Formula, System, Method, Remark, Gibbs energy of activation at 25 °C taken as the largest increase from the reactants or any preceding minimum [kJ mol⁻¹], log10(k_Eyring/s⁻¹) per bond at 25 °C with 1 mol/L etchant
Si cluster model Si(SiH3)3-H undergoing Si-H oxidation by H2O2 in water, "stepwise oxidative pathway, 1 M etchant, 3 added explicit waters", PBE0-D3(BJ)/SMD//B3LYP-D4, this method missed its lab check, 140.0, -11.7